Crystal	Space group	System	Theory	Remark	Result	experiment
orthorhombic Sr2ZrTiO6	Pmm2	at 8 GPa	DFT-PBEsol	-	electron band mass 1.25 mₑ	-
hexagonal PbGe	P63mc	+0.75% biaxial strain in the (11-20) plane	DFT-r2SCAN	-	lattice strain perpendicular to the (11-20) planes -0.478 %	-
rhombohedral PbSnS3	R3m	-	DFT-PBE	doubtful: the gap is so narrow that the bands may be inverted	hole effective mass (harmonic mean over directions) 1.025 mₑ	-
monoclinic Fe9CoPtPd	Pm	-0.8% uniaxial strain along [001]	PET-OMat-S (machine-learned potential)	-	average volume per atom 12.5 Å³/atom	-
trigonal Fe2PtNi	P3m1	-	PET-OMat-S (machine-learned potential)	-	lowest zone-center optical phonon frequency (negative if imaginary) -67.46 1/cm	-
tetragonal Na2SrSiS4	I-42m	-	DFT-PBEsol	-	ΔH_f -1.31 eV atom⁻¹	-
rhombohedral In4NPAs2	R3m	-	DFT-PBEsol	-	ΔH_f 0.01 eV atom⁻¹	-
trigonal In2AlP2As	P3m1	-	DFT-PBE	-	polycrystalline transverse sound velocity 2.806 km/s; Debye characteristic temperature from elastic data 316.1 K	-
wurtzite GeC	-	started as wurtzite	HSE06@PBE	-	theoretical smallest valence-to-conduction band gap at the same k-point 3.906 eV	-
ordered MoSe0.5Te1.5	-	two-dimensional crystal, +3% biaxial strain in its plane	rSCAN	doubtful	workfunction 4.74 eV	-
chalcopyrite CuGaSe2	-	-	MACE-MPA-0+D3(BJ) (machine-learned potential)	without LO-TO splitting	highest-frequency Γ mode without LO–TO splitting 240 1/cm	highest zone-centre phonon = 273 cm⁻¹ (chalcopyrite, single crystal, E mode, Raman)
Ga4PAs2Sb	Pm	-3.6% biaxial strain in the (001) plane, other dimensions held	DFT-PBE	-	average nearest-neighbor distance 2.414 Å; minimum distance from As to its nearest neighbors 2.421 Å; distance from arsenic to the furthest atom in its first coordination sphere 2.477 Å	-
tetragonal Ba2ZrTiO6	P4/mmm	-	DFT-PBE	-	unit cell dimension a 5.823 Å; c 4.154 Å; crystal density 6.009 g/cm3; average nearest-neighbor distance 2.203 Å; minimum distance from Ti to its nearest neighbors 1.995 Å; distance from titanium to the furthest atom in its first coordination sphere 2.077 Å	-
trigonal ZrS2	P-3m1	-	PBE+D3(BJ)	-	energy per atom referenced to the P42/nmc structure -174.6 meV/atom	-
rock-salt NaCl	Fm-3m	-	DFT (LDA)	-	ΔH_f -2.02 eV atom⁻¹	formation enthalpy = -411.3 kJ/mol (cubic, 298 K)
cubic KSrZrNbO6	F-43m	-	LAK	-	ΔH_f -3.28 eV atom⁻¹	-